First-principles data

We ran HSE06 on r²SCAN geometries on an In atom (bonded to 6 O at 2.07 to 2.33 Å) in amorphous In-Zn oxide (In:Zn = 1:2) (defect-free, quenched sample 3) (remark: such values missed their lab check, which had only other elements; a learned potential made the glass) and found that its ¹¹⁵In nuclear quadrupole coupling constant (C_Q) is 228 MHz.
When an In atom (bonded to 6 O; to 5 O without the defect; 3.26 Å from the defect) at an O vacancy (charge +2; the missing O was bonded to 3 In and 1 Ga; nearest metals In at 2.2 Å, Ga at 2.2 Å, In at 2.3 Å, In at 2.5 Å and In at 3.3 Å) in amorphous indium-gallium oxide (3:1 In:Ga) is calculated with LAK on r²SCAN geometries (remark: such values missed their lab check, which had only other elements; a learned potential made the glass; the structure isn't a minimum in HSE06; the sign means little, as η is near 1), the ¹¹⁵In nuclear quadrupole coupling constant (C_Q) is -220 MHz.
When an In atom (bonded to 5 O; 3.72 Å from the defect) at an O vacancy (charge +2; the missing O was bonded to 3 In; nearest metals In at 2.0 Å, In at 2.1 Å, In at 2.2 Å, In at 3.4 Å and In at 3.6 Å) in In₂O₃ in the amorphous state is calculated with r2SCAN (remark: such values missed their lab check, which had only other elements; a learned potential made the glass), the ¹¹⁵In nuclear quadrupole coupling constant (C_Q) is -112 MHz and the electric-field-gradient (EFG) asymmetry η is 0.89.
When an In atom (bonded to 5 O; 3.34 Å from the defect) at interstitial H (charge -1; as H on metal; nearest metals Zn at 1.6 Å, Zn at 1.7 Å, In at 2.9 Å, In at 3.3 Å and Zn at 3.6 Å) in amorphous indium-zinc oxide (2:1 In:Zn) is calculated with LAK on r²SCAN geometries (remark: such values missed their lab check, which had only other elements; a learned potential made the glass; usually not the lowest form at this charge; includes a lasting rearrangement of the glass), the ¹¹⁵In nuclear quadrupole coupling constant (C_Q) is -280 MHz.
When an In atom (with a share of the trapped electrons; neighbours O at 2.10, 2.16, 2.21 and 2.27 Å; nearest metal Ga at 2.73 Å; 1.8 Å from the defect) at an O vacancy (charge 0; the missing O was bonded to 2 In and 1 Ga; nearest metals Ga at 1.6 Å, In at 1.8 Å, In at 2.5 Å, In at 3.3 Å and In at 3.5 Å) in amorphous In-Ga-Zn oxide (In:Ga:Zn = 4:1:1) is calculated with r2SCAN (remark: such values missed their lab check, which had only other elements; a learned potential made the glass), the ¹¹⁵In nuclear quadrupole coupling constant (C_Q) is 157 MHz and the electric-field-gradient (EFG) asymmetry η is 0.73.
We ran LAK on r²SCAN geometries on an In atom (with a share of the trapped electrons; neighbours O at 2.06, 2.14, 2.15 and 2.45 Å; nearest metal In at 2.85 Å; 2.05 Å from the defect) at an O vacancy (charge 0; the missing O was bonded to 3 In and 1 Zn; nearest metals In at 2.1 Å, In at 2.1 Å, Zn at 2.6 Å, In at 2.9 Å and Zn at 3.7 Å) in amorphous In-Ga-Zn oxide (In:Ga:Zn = 10:1:1) (remark: such values missed their lab check, which had only other elements; a learned potential made the glass; the sign means little, as η is near 1) and found that its ¹¹⁵In nuclear quadrupole coupling constant (C_Q) is 173 MHz and its electric-field-gradient (EFG) asymmetry η is 0.91.
We ran HSE06 on r²SCAN geometries on an In atom (bonded to 6 O; 3.52 Å from the defect) at an O vacancy (charge 0; the missing O was bonded to 1 In and 2 Ga; nearest metals Ga at 1.5 Å, In at 2.1 Å, Ga at 2.1 Å, In at 3.0 Å and In at 3.5 Å) in amorphous indium-gallium oxide (2:1 In:Ga) (remark: such values missed their lab check, which had only other elements; a learned potential made the glass) and found that its ¹¹⁵In nuclear quadrupole coupling constant (C_Q) is 186 MHz.
When an In atom (bonded to 4 O; to 5 O without the defect; 2.71 Å from the defect) at an O vacancy (charge +2; the missing O was bonded to 2 In and 2 Ga; nearest metals Ga at 2.1 Å, In at 2.3 Å, Ga at 2.4 Å, In at 2.7 Å and Ga at 3.3 Å) in amorphous In-Ga-Zn oxide (In:Ga:Zn = 2:3:1) is calculated with HSE06 on r²SCAN geometries (remark: such values missed their lab check, which had only other elements; a learned potential made the glass), the ¹¹⁵In nuclear quadrupole coupling constant (C_Q) is 242 MHz.
When an In atom (bonded to 5 O at 2.05 to 2.46 Å) in amorphous 1:2:1 indium-gallium-zinc oxide (defect-free, melt-quenched sample 5) is calculated with r2SCAN (remark: such values missed their lab check, which had only other elements; a learned potential made the glass), the ¹¹⁵In nuclear quadrupole coupling constant (C_Q) is 329 MHz and the electric-field-gradient (EFG) asymmetry η is 0.63.
We ran r2SCAN on an In atom (bonded to 6 O; 3.89 Å from the defect) at interstitial H (charge -1; as a hydroxyl; nearest metals Ga at 2.3 Å, Ga at 2.5 Å, Ga at 2.5 Å, Ga at 2.6 Å and In at 3.0 Å) in amorphous indium-gallium oxide (1:2 In:Ga) (remark: such values missed their lab check, which had only other elements; a learned potential made the glass; metals trap two of the electrons, and in HSE06 such forms are almost never as stable as charge +1; includes a lasting rearrangement of the glass) and found that its ¹¹⁵In nuclear quadrupole coupling constant (C_Q) is -212 MHz and its electric-field-gradient (EFG) asymmetry η is 0.63.
When an In atom (with a share of the trapped electrons; neighbours O at 2.15, 2.31 and 2.47 Å; nearest metal In at 2.91 Å; 2.2 Å from the defect) at an O vacancy holding one H (charge -1; as H on metal; the missing O was bonded to 4 In; nearest metals In at 2.0 Å, In at 2.2 Å, In at 2.3 Å, In at 2.4 Å and Zn at 3.3 Å) in amorphous indium-zinc oxide (5:1 In:Zn) is calculated with LAK on r²SCAN geometries (remark: such values missed their lab check, which had only other elements; a learned potential made the glass; it may ionize in a larger cell; metals trap two of the electrons, and in HSE06 such forms are almost never as stable as charge +1), the ¹¹⁵In nuclear quadrupole coupling constant (C_Q) is -363 MHz and the electric-field-gradient (EFG) asymmetry η is 0.52.
We ran HSE06 on r²SCAN geometries on an In atom (bonded to 6 O; 3.76 Å from the defect) at an O vacancy holding one H (charge -1; as H on metal; the missing O was bonded to 2 In and 2 Zn; nearest metals Zn at 1.8 Å, Zn at 2.0 Å, In at 2.1 Å, In at 2.6 Å and Zn at 3.8 Å) in InGaZnO₄ in the amorphous state (remark: such values missed their lab check, which had only other elements; a learned potential made the glass; it may ionize in a larger cell; metals trap two of the electrons, and in HSE06 such forms are almost never as stable as charge +1) and found that its ¹¹⁵In nuclear quadrupole coupling constant (C_Q) is 176 MHz.
When an In atom (bonded to 6 O; 3.85 Å from the defect) at an O vacancy holding one H (charge +1; as H on metal; the missing O was bonded to 1 In and 2 Zn; nearest metals Zn at 1.8 Å, In at 2.1 Å, Zn at 2.4 Å, Zn at 3.4 Å and Zn at 3.5 Å) in amorphous indium-zinc oxide (1:1 In:Zn) is calculated with HSE06 on r²SCAN geometries (remark: such values missed their lab check, which had only other elements; a learned potential made the glass; the structure isn't a minimum in HSE06), the ¹¹⁵In nuclear quadrupole coupling constant (C_Q) is -201 MHz.
When an In atom (with a share of the trapped electrons; neighbours O at 2.17, 2.19, 2.20, 2.27 and 2.38 Å; nearest metal Zn at 2.71 Å; 2.01 Å from the defect) at an O vacancy holding one H (charge -1; as H on metal; the missing O was bonded to 1 In, 1 Ga and 2 Zn; nearest metals Ga at 1.5 Å, Zn at 1.9 Å, In at 2.0 Å, Zn at 2.7 Å and Zn at 2.8 Å) in amorphous 5:1:6 indium-gallium-zinc oxide is calculated with r2SCAN (remark: such values missed their lab check, which had only other elements; a learned potential made the glass; it may ionize in a larger cell; metals trap two of the electrons, and in HSE06 such forms are almost never as stable as charge +1), the ¹¹⁵In nuclear quadrupole coupling constant (C_Q) is -197 MHz and the electric-field-gradient (EFG) asymmetry η is 0.69.
We ran HSE06 on r²SCAN geometries on an In atom (bonded to 5 O; 3.93 Å from the defect) at an O vacancy (charge +2; the missing O was bonded to 3 Ga; nearest metals Ga at 2.4 Å, Ga at 2.7 Å, Ga at 2.9 Å, Ga at 3.3 Å and Ga at 3.5 Å) in amorphous 1:4:1 indium-gallium-zinc oxide (remark: such values missed their lab check, which had only other elements; a learned potential made the glass) and found that its ¹¹⁵In nuclear quadrupole coupling constant (C_Q) is 121 MHz.
We ran HSE06 on r²SCAN geometries on an In atom (bonded to 5 O; to 4 O without the defect; 2.67 Å from the defect) at two interstitial H from a split H2 (charge 0; as one H on metal and a hydroxyl; the metals nearest to either H are Zn at 1.6 Å, In at 2.7 Å, In at 2.8 Å, Zn at 2.8 Å and In at 3.1 Å) in amorphous 2:1:2 indium-gallium-zinc oxide (remark: such values missed their lab check, which had only other elements; a learned potential made the glass) and found that its ¹¹⁵In nuclear quadrupole coupling constant (C_Q) is -431 MHz.